DFT results

PBE predicts that the (110) surface plane of TiAl (titanium aluminide) [Pmmm] (9.5 Å film) has a mean density of states in a window of roughly ±0.2 eV centred on E_F of 1.142 states/eV per atom.